TaZrTe3S [Pm]
functional: r²SCAN+rVV10
remark: doubtful: it includes the strain energy of another functional's geometry
heat of formation: -0.86 eV/atom